When the reaction O-AlMe(OiPr)* + OH → O-Al(OH)(OiPr)* + Me (ligand's substitution by a radical; following O-H* + AlMe2(OiPr) → O-AlMe(OiPr)* + CH4; the grafted Al is bonded to one O and one OH of the surface) on low-cristobalite SiO2(101) with 4.9 single silanol groups per square nanometre (1.63 nm² cell) is calculated with RPBE//r²SCAN+rVV10 (remark: not checked against measurements; a barrierless path may exist; an electron probably moves on adsorption; the saddle may be that of another motion; the surface has already gained unpaired spins), the energy barrier measured from the adsorbed state is 0.53 eV.